## Lu2Pd2In (P4/mbm)
DFT (r2SCAN) results
Bader partial charge averaged over Lu sites: 1.63 e
Bader partial charge averaged over Pd sites: -1.41 e
Bader partial charge averaged over In sites: -0.45 e

## Au4In3Sn2Sb (P3m1)
DFT (r2SCAN) results
C11: 96.4 GPa
C12: 75.0 GPa
C13: 58.8 GPa
C33: 123 GPa
C44: 16.4 GPa
C14: 1.4 GPa

## RbTl2SbO4 (Cm)
DFT (r2SCAN) results
formation enthalpy: -1.27 eV/atom

## Sc2Ni (Pnma)
DFT (r2SCAN) results
optical reflectivity R at 450 nm: 45 %
optical reflectivity R at 550 nm: 49 %
optical reflectivity R at 633 nm: 51 %
optical reflectivity R at 650 nm: 51 %

## Ni3Al9Si (P63/mmc)
DFT (r2SCAN) results
imaginary dielectric function ε2 (interband only) at 0.5 eV: 193
imaginary dielectric function ε2 (interband only) at 0.75 eV: 121
imaginary dielectric function ε2 (interband only) at 1 eV: 69
imaginary dielectric function ε2 (interband only) at 1.25 eV: 49
imaginary dielectric function ε2 (interband only) at 1.5 eV: 40
imaginary dielectric function ε2 (interband only) at 2 eV: 32

## K3AsSe4 (Pnma)
r²SCAN+rVV10 shifted to the HSE06 gap results
static refractive index n(0): 2.19
electronic part of the relative permittivity (εel): 4.82
refractive index at a wavelength of 589 nm: 2.44
long-wavelength birefringence: 0.127
birefringence (λ = 589 nm): 0.259
direct absorption onset at α = 1 μm⁻¹: 2.43 eV

## MgInTiCl6 (Cc)
r²SCAN+U+rVV10 results
300 K effective density of valence-band states NV: 3.1e+20 cm⁻³
energy separation to the next valence band of the same spin: 0.00 eV
energy separation between the spin-up and spin-down valence-band maxima: 0.13 eV

## C15H9BrClN2O3Re (P-1)
hybrid DFT (HSE06) results
theoretical band gap Eg: 2.62 eV

## C5H3CdN5O2 (P21/c)
r²SCAN+rVV10 shifted to the HSE06 gap results
static refractive index n(0): 1.82
electronic part of the relative permittivity (εel): 3.30
refractive index at a wavelength of 589 nm: 1.87
long-wavelength birefringence: 0.288
birefringence (λ = 589 nm): 0.312
Abbe number (νd): 21

## Cs2NbF6 (P-3m1)
DFT (r2SCAN) results
mean Nb spin magnetic moment including the spin polarization it induces: 1 μB

## CaO (P63/mmc)
DFT (r2SCAN) results
Pugh's ductility index (B/G): 1.62
longitudinal sound velocity: 7.88 km s⁻¹
transverse sound velocity: 4.59 km s⁻¹
mean sound speed: 5.09 km s⁻¹
Debye temperature: 632 K
theoretical minimum κL: 1.7 W/m·K
experiment: CaO (Fm-3m): transverse speed of sound 4.92 km/s (298 K); CaO (rock salt, Fm-3m): longitudinal speed of sound 8.118 km/s (298 K, Hill average of single-crystal constants, ultrasonic pulse), Debye temperature 673 K (single crystal, 298 K, from elastic constants, Hill average from single-crystal constants)

## vanadium dioxyfluoride (Cc)
DFT (r2SCAN) results
per-atom electron population of the occupied V(3d) states: 2.8
centre of gravity of the occupied V 3d states with respect to the top of the valence band: -3.48 eV
per-atom electron population of the occupied O(2p) states: 4.6
centre of gravity of the occupied O 2p states with respect to the top of the valence band: -2.33 eV
per-atom electron population of the occupied F(2p) states: 5.5
centre of gravity of the occupied F 2p states with respect to the top of the valence band: -3.89 eV

## IrPdZn4 (C2/m)
DFT (r2SCAN) results
Bader partial charge averaged over Ir sites: -0.95 e
Bader partial charge averaged over Pd sites: -0.59 e
Bader partial charge averaged over Zn sites: 0.39 e

## YNiAs (P-6m2)
DFT (r2SCAN) results
CIELAB lightness L*: 70
CIELAB red-green coordinate a*: 8
CIE 1976 b* coordinate: 21
C*: 22

## Ba2ScO3Cl (P4/nmm)
DFT (r2SCAN) results
Pugh's ductility index (B/G): 1.82
longitudinal sound velocity: 4.94 km s⁻¹
transverse sound velocity: 2.78 km s⁻¹
mean sound speed: 3.09 km s⁻¹
Debye temperature: 347 K
theoretical minimum κL: 0.83 W/m·K

## SrSiF (R-3m)
DFT (r2SCAN) results
C11: 120 GPa
C12: 39.9 GPa
C13: 33.2 GPa
C33: 134 GPa
C44: 41.6 GPa
C14: -3.4 GPa

## Cu9O2(PO4)4(OH)2 (P-1)
r²SCAN shifted to the HSE06 gap results
direct absorption onset at α = 1 μm⁻¹: 3.68 eV
theoretical onset–gap separation (E_onset − E_gap): 0.03 eV
direct absorption onset at α = 10 μm⁻¹: 3.94 eV
direct absorption coefficient at 589 nm: 0.00 per μm
theoretical maximum power conversion efficiency of a 0.5 μm thick solar cell from direct absorption: 0.6 %

## CaY5Mg6 (Immm)
DFT (r2SCAN) results
shear modulus μ: 25.1 GPa
Young's modulus E: 62.5 GPa
Poisson's ratio ν: 0.25
ρ: 3.08 g/cc
bulk modulus: 41.0 GPa
universal elastic anisotropy index: 2.5

## LaCoP (I41md)
DFT (r2SCAN) results
nearest-neighbour Co–P distance: 2.30 Å
nearest-neighbour La–P distance: 3.10 Å

## BaLaAuSeS2 (Cmcm)
r²SCAN+SOC results
r2SCAN-calculated gap including spin-orbit effects: 1.97 eV

## MgSn3Br2Cl6 (C2/m)
r²SCAN+rVV10 results
average atomic basin volume of magnesium from Bader analysis: 5.7 Å³
average atomic basin volume of tin from Bader analysis: 22.9 Å³
average atomic basin volume of bromine from Bader analysis: 38.2 Å³
average atomic basin volume of chlorine from Bader analysis: 32.4 Å³

## Y2IrAu (P4/mmm)
DFT (r2SCAN) results
ρ × λ (worst axis): 11.1 ×10⁻¹⁶ Ω m²

## C18H18N2O (P-1)
hybrid DFT (HSE06) results
theoretical minimum direct band gap: 3.37 eV
theoretical band gap with SOC: 3.37 eV

## TaNb2W (P4/mmm)
DFT (r2SCAN) results
imaginary dielectric function ε2 (interband only) at 0.5 eV: 22
imaginary dielectric function ε2 (interband only) at 0.75 eV: 27
imaginary dielectric function ε2 (interband only) at 1 eV: 15
imaginary dielectric function ε2 (interband only) at 1.25 eV: 13
imaginary dielectric function ε2 (interband only) at 1.5 eV: 14
imaginary dielectric function ε2 (interband only) at 2 eV: 20